magnesium boron nitride in P4/mmm, point defect Li_Mg; the study of a defect (r2SCAN, against HSE06's band edges, with one trapped carrier's self-interaction removed); defect's formation energy in mid-gap, under the growth that favours it: 0.48 eV
Hf3SnO8 in P2, O vacancy; the study of a defect (r2SCAN, against HSE06's band edges); defect's formation energy in mid-gap, under the growth that favours it: 1.86 eV
ZnIn2SnN4 in Pmn21, O on N's site; the study of a defect (r2SCAN+rVV10, against HSE06's band edges); defect's formation energy in mid-gap, under the growth that favours it: -0.58 eV
LiZn2Al2AsS4 in C2, point defect P_S; the study of a defect (r2SCAN, against HSE06's band edges, with one trapped carrier's self-interaction removed); defect's formation energy in mid-gap, under the growth that favours it: 0.70 eV
Li4MgCd2ZnTe4Br4 in Pmc21, point defect Se_Br; the study of a defect (r2SCAN, against HSE06's band edges, with one trapped carrier's self-interaction removed); defect's formation energy in mid-gap, under the growth that favours it: -0.20 eV
zinc beryllium telluride (ZnBeTe2) in Cmmm, point defect H_i; the study of a defect (r2SCAN, against HSE06's band edges); defect's formation energy in mid-gap, under the growth that favours it: 1.48 eV
ordered Mg0.5Hg0.5Te in I-42d, point defect H_i; the study of a defect (r2SCAN+rVV10, against HSE06's band edges); defect's formation energy in mid-gap, under the growth that favours it: 1.64 eV
MgZnSi2As4 in I-4, point defect H_i; the study of a defect (r2SCAN, against HSE06's band edges); defect's formation energy in mid-gap, under the growth that favours it: 1.75 eV